structurally distorted (100)-oriented cubic TaN with a bare surface, surface Ta atom (bonded to 5 N, and to C of the adsorbate; 0.5 Å below the adsorbate-free surface's top heavy atom) beside reacted acetic acid (split into C2H3O (on Ta) and OH (on Ta)), surface coverage 0.65 nm⁻² by RPBE ΔSCF on r2SCAN+rVV10 geometries (remark: its lab check passed, but had no case like this; the thin slab distorts; the surface is metastable, as it has a lower form; the slab is probably too thin, so it may be 0.4 eV off; other products may be lower) → core-level Ta 4f7/2 binding-energy shift (relative to the substrate's own line) -0.61 eV